Computed values

Task: estimate the r2SCAN result for double perovskite Ba<sub>2</sub>YSbO<sub>6</sub> in Fm-3m (remark: doubtful).
Answer: orientationally averaged effective hole mass (harmonic average) 1.372 m_0

Task: estimate the PBEsol result for Mn5Te4 in I4/m (spins ferromagnetic) (remark: doubtful: it relaxed to a cell whose proportions differ from the given one's by over 8%).
Answer: volume per atom 18.3 A^3/atom

Task: estimate the SevenNet-l3i5+D3(BJ) (machine-learned potential) result for Na<sub>2</sub>H<sub>4</sub>InO<sub>4</sub>Br in P4/nmm.
Answer: incompressibility 34 GPa

Q: What does MACE-MPA-0 (machine-learned potential) give for HfGeO<sub>4</sub> in I4<sub>1</sub>/amd (remark: without LO-TO splitting)?
A: The maximum zone-center phonon frequency (no LO-TO splitting) is 867 cm-1.